First-principles data

HSE06 on r²SCAN+rVV10 geometries run on Pbcn ZrO2 (110) slab in vacuum (4 cation layers), indexed with a = 5.0 Å, b = 5.6 Å, c = 5.2 Å, no adsorbates (remark: not checked against measurements) finished: energy of the parent bulk crystal relative to the bulk monoclinic (P21/c) phase = 112.1 meV per cation